When SnZr₃Ba₄O₁₂ in P4/mmm (+2% biaxial strain in the (001) plane, other dimensions held) is calculated with PBEsol, the min. optical phonon freq. at Γ (imag. as negative) is 50.19 1/cm. We ran PET-OMat-S (machine-learned potential) on GeBi₂Se₂Te₂ in Imm2 and found that its min. optical phonon freq. at Γ (imag. as negative) is -89.49 1/cm. When SiGe in P3m1 (at 2 GPa) is calculated with PET-OMAD-S (machine-learned potential), the min. optical phonon freq. at Γ (imag. as negative) is 57.17 1/cm. We ran PBEsol on Ge₁₁Si in Cm and found that its min. optical phonon freq. at Γ (imag. as negative) is 56.80 1/cm. We ran PBE on Ga₂YN₃ in P3m1 and found that its min. optical phonon freq. at Γ (imag. as negative) is 66.60 1/cm, its ⟨ε∞⟩ is 7.231 and its orientationally averaged refractive index in the long-wavelength limit is 2.689. When Al2CS in R3m is calculated with PET-MAD-S 1.6 (machine-learned potential), the min. optical phonon freq. at Γ (imag. as negative) is 153.8 1/cm. We ran PBE on ordered Mg₀.₅Zn₀.₅Se₀.₂₅Te₀.₇₅ in Pmm2 and found that its min. optical phonon freq. at Γ (imag. as negative) is 48.42 1/cm. We ran LDA on SiBr₃ in C2/m and found that its min. optical phonon freq. at Γ (imag. as negative) is 23.19 1/cm. When ordered Sn₀.₅Ge₀.₂₅Si₀.₂₅ in P4̄m2 (-1% biaxial strain in the (001) plane) is calculated with PBEsol, the min. optical phonon freq. at Γ (imag. as negative) is 57.89 1/cm. We ran CHGNet 0.3.0 (machine-learned potential) on Ti3CN2 in P-3m1 (+0.5% biaxial strain in the (0001) plane) and found that its min. optical phonon freq. at Γ (imag. as negative) is 114.6 1/cm. When ordered Mo₀.₅W₀.₅O₃ in P4/mmm (+0.5% biaxial strain in the (001) plane) is calculated with LDA, the min. optical phonon freq. at Γ (imag. as negative) is -659.7 1/cm. When SnSiO4 in Cmmm (+1% biaxial strain in the (010) plane, other dimensions held) is calculated with rigid-ion Morse (force field), the min. optical phonon freq. at Γ (imag. as negative) is -238.1 1/cm. When Cu₂Te in Fm3̄m (at 3 GPa) is calculated with PBE, the min. optical phonon freq. at Γ (imag. as negative) is 103.8 1/cm. We ran PET-OMat-S (machine-learned potential) on PtCoGeSi in P4mm and found that its min. optical phonon freq. at Γ (imag. as negative) is 119.7 1/cm. When Co4GeSi3 in R3 (+0.5% uniaxial strain along [0001]) is calculated with GFN1-xTB (tight binding), the min. optical phonon freq. at Γ (imag. as negative) is 144.0 1/cm. When In₃Hg₂RhCe in P4̄m2 is calculated with MACE-MPA-0 (machine-learned potential), the min. optical phonon freq. at Γ (imag. as negative) is 44.79 1/cm.